Computed values

RaPb2F6 (P-3m1) was studied in hybrid DFT (HSE06), where its formation energy equals -2.89 eV/atom.
Within r2SCAN+rVV10, KY2CuS4 (Cmcm) is found to have a formation energy of -1.95 eV/atom.
Within DFT (r2SCAN), LaRuGeSi (Cmcm) is found to have a formation energy of -0.91 eV/atom.
Sr2RhIr3 (R-3m) was studied in DFT-PBEsol, where its formation energy equals -0.23 eV/atom.
LiBaIrH6 (R3m) was studied in DFT (r2SCAN), where its formation energy equals -0.60 eV/atom.
PdAsS (P2_13) was studied in r2SCAN+rVV10, where its formation energy equals -0.43 eV/atom.
BaZnH4 (F-43m) was studied in DFT (r2SCAN), where its formation energy equals -0.37 eV/atom.
CsCu2Cl3 (Cmcm) was studied in DFT (r2SCAN), where its formation energy equals -1.17 eV/atom.
HfBeB (Pmmm) was studied in r2SCAN+rVV10, where its formation energy equals -0.63 eV/atom.
Within DFT (r2SCAN), MgRh6B4 (P-6m2) is found to have a formation energy of -0.29 eV/atom.
ScTaS4 (P2/c) was studied in r2SCAN+rVV10, where its formation energy equals -1.55 eV/atom.
Within DFT (r2SCAN), Y4NiCu3Si4 (P6_3/mmc) is found to have a formation energy of -0.76 eV/atom.